{"formula": "β-Si3N4(0001) with NH2 and NH coverages of 6.0 and 6.0 nm⁻²", "case": "band of the antisymmetric N-H stretch of NH2 bonded to Si (2 modes per cell) at the reacting site after the step N-H* + Hf(NMe2)4 → N-Hf(NMe2)3* + HNMe2, 1.5 nm² cell", "xc": "PBEsol", "remark": "not checked against measurements; the product may have lower forms", "infrared intensity (per cell, field normal to the surface) [km/mol]": 0.7}
{"formula": "α-cristobalite SiO2(101) with 4.9 single silanols per nm²", "case": "band of the antisymmetric Si-O stretch of O bonded to two Si (one mode per cell) at the reacting site before the step O-SiH2I* + H2O → O-SiH2(OH)* + HI (earlier: SiH2I2 binds at O-H and loses I as HI), 1.6 nm² cell", "xc": "PBEsol", "remark": "not checked against measurements", "infrared intensity (per cell, field normal to the surface) [km/mol]": 290}
{"formula": "otherwise H-covered Si(001)-2×1, with its top layer of Ge", "case": "band of the wag of H bonded to B and Ge (mixed with the rock of BH2 bonded to two Ge; twist of BH2 bonded to two Ge; one mode per cell) at the reacting site after the step B2H6(g) → BH3* + BH3(g) (at the two atoms of one dimer (bare Ge and bare Ge)), 2.4 nm² cell", "xc": "PBEsol", "remark": "not checked against measurements; the product may have lower forms; rough, from few k-points", "infrared intensity (per cell, summed over both in-plane directions) [km/mol]": 77}
{"formula": "hydroxylated monoclinic HfO2(-111), with 2.3 terminal OH and 2.3 bridging OH per nm²", "case": "band of the O-H stretch of hydrogen-bonded OH bonded to two Hf (one mode per cell) at the reacting site after the step O-H* + SiMe3Cl → O-SiMe3* + HCl, 1.3 nm² cell", "xc": "PBEsol", "remark": "not checked against measurements; the product may have lower forms", "infrared intensity (per cell, field normal to the surface) [km/mol]": 59}
{"formula": "Ge(100)-(2×1) with coadsorbed OH and H (one pair per dimer, all OH along one edge of the dimer row)", "case": "band of the antisymmetric C-H stretch of CH3 bonded to N (the 2nd highest in wavenumber of 3 such; one mode per cell) at the reacting site after the step O-H* + Hf(NEtMe)4 → O-Hf(NEtMe)3* + HNEtMe, 1.3 nm² cell", "xc": "r2SCAN+rVV10", "remark": "not checked against measurements; this method's intensities are noisy on Si and Ge, and weak ones by twofold or more; the product may have lower forms", "infrared intensity (per cell, field normal to the surface) [km/mol]": 0.2}
{"formula": "hydroxylated α-Al2O3(0001) slab bearing 15.3 bridging OH per square nanometer of surface", "case": "band of the bend of OH bonded to two Al (the higher in wavenumber of 2 such; one mode per cell) at the reacting site before the step O-H* + SiH3(NSi2H6) → O-SiH3* + disilazane, 1.4 nm² cell", "xc": "r2SCAN+rVV10", "remark": "not checked against measurements", "infrared intensity (per cell, field normal to the surface) [km/mol]": 1.8}
{"formula": "amorphous Si2N2O with 1.7 NH2, 3.4 OH and 3.4 NH per nm²", "case": "band of the scissor of NH2 bonded to Si (2 modes per cell), 1.2 nm² cell", "xc": "PBEsol", "remark": "not checked against measurements; one small patch, and a learned potential made the glass; rough, from few k-points", "infrared intensity (per cell, summed over both in-plane directions) [km/mol]": 13}